Calculated properties

According to r²SCAN+rVV10, Na2MgZnSb2 (Ibam) has a Vzz at the Na nucleus of -0.199 ×10²¹ V/m², an electric field gradient asymmetry η at the sodium nucleus of 0.83, a magnitude of e²qQ/h at the Na site of 0.500 MHz, a highest nuclear quadrupole resonance frequency of sodium of 0.277 MHz, a Vzz at the Mg nucleus of 0.25 ×10²¹ V/m² and an electric field gradient asymmetry η at the magnesium nucleus of 0.65.